Computed values

transition-state theory on r2SCAN+rVV10 (no better than guessing on published processes) gives the initial uptake of tetrakis(ethylmethylamido)hafnium with no inhibitor on clean W(110) compared with amorphous SiO2 with an OH density of 4.1 nm⁻² (P_prec = 10 Pa) (remark: this method missed its lab check on sticking probabilities; first steps on ideal surfaces, not a film's selectivity; one patch of a glass that a learned potential made; the slab has a lower form; this approach missed its lab check on selectivity; uptake on SiO2 may be too high; uptake on W(110) may be too high) a log10(R_W(110)/R_SiO2) for uptake at 150 °C of 0.0, a log10(R_W(110)/R_SiO2) for uptake at 250 °C of 0.0 and a log10(R_W(110)/R_SiO2) for uptake at 350 °C of 0.0.